First-principles data

| Crystal | Space group | Case | Theory | Remark | Result | experiment |
|---|---|---|---|---|---|---|
| Ta$_{2}$Hf$_{2}$CN$_{3}$ | P$\bar{6}$m2 | - | PET-OMAD-S (machine-learned potential) | - | compression modulus 282 GPa | - |
| Cd2Mg2S3Te | P3m1 | - | optB88-vdW | - | electron effective mass m* 0.15 m_e | - |
| zinc-blende AlAs | F-43m | - | LDA+SOC | doubtful: it includes the strain energy of another functional's geometry | ΔE$_{f}$ -0.47 eV/atom | formation enthalpy = -27.8 kcal/mol (298 K) |
| zirconium tetrabromide (ZrBr$_{4}$) | P2/c | (001) in-plane biaxial strain of +1.5% | optB86b-vdW | - | theoretical smallest valence-to-conduction band gap at the same k-point 2.827 eV | - |